monoclinic Bi2CuO12Se4 in P21/c
functional: r2SCAN+U
spontaneous magnetization: 0.039 T

tetragonal AuBr6Cs2Mn in I4/mmm
functional: r2SCAN+U+rVV10
spontaneous magnetization: 0.15 T

orthorhombic CuMg30O32Zn in Pmmm
functional: r2SCAN+U
spontaneous magnetization: 0.020 T

Ba3Y2ReO9 in P-3m1
functional: r²SCAN
spontaneous magnetization: 0.050 T
spin polarisation P(E_F): 100 %

orthorhombic CeGaPd in Pnma
functional: r²SCAN
spontaneous magnetization: 0.20 T
spin polarisation P(E_F): 40 %

rhombohedral Be2Br8KNp in R-3
functional: r2SCAN+rVV10
spontaneous magnetization: 0.13 T

cubic Sb3Sc4 in I-43d
functional: r²SCAN
spontaneous magnetization: 0.21 T
spin polarisation P(E_F): 32 %

trigonal CdF6KZn in P312
functional: r²SCAN
spontaneous magnetization: 0.078 T
spin polarisation P(E_F): -100 %

Sr2IO6 in P4/mnc
functional: r²SCAN
spontaneous magnetization: 0.087 T
spin polarisation P(E_F): -95 %

trigonal Cl6NaPuSn in P-31c
functional: r2SCAN+rVV10
spontaneous magnetization: 0.23 T

monoclinic Br2CoF2Rb2 in C2/m
functional: r2SCAN+U+rVV10
spontaneous magnetization: 0.21 T

Ti4Co3Ir in R-3m
functional: r²SCAN
spontaneous magnetization: 0.38 T
spin polarisation P(E_F): 72 %

trigonal Ba2Se in P-3m1
functional: r2SCAN+rVV10
spontaneous magnetization: 0.008 T
spin polarisation P(E_F): 28 %

CrP4O12 in P21
functional: r2SCAN+U
spontaneous magnetization: 0.095 T

hexagonal AsFe3Ga in P-6m2
functional: r²SCAN
spontaneous magnetization: 1.24 T
spin polarisation P(E_F): -36 %

CaBi3Ru4O14 in C2
functional: r²SCAN
spontaneous magnetization: 0.029 T
spin polarisation P(E_F): 15 %